formula & system & theory & minimum H–Si interatomic distance in charge state +2 [angstrom] & Δr(H) from the lattice site, q = +2 [angstrom] & minimum H–Si interatomic distance in charge state 0 [angstrom] & Δr(H) from the lattice site, q = 0 [angstrom] & minimum H–Si interatomic distance in charge state -2 [angstrom] & Δr(H) from the lattice site, q = -2 [angstrom] \\
\hline
sinoite (Si₂ON₂) & point defect H_N & DFT-HSE06 & 1.66 & 0.35 & 1.45 & 1.12 & 1.80 & 1.33 \\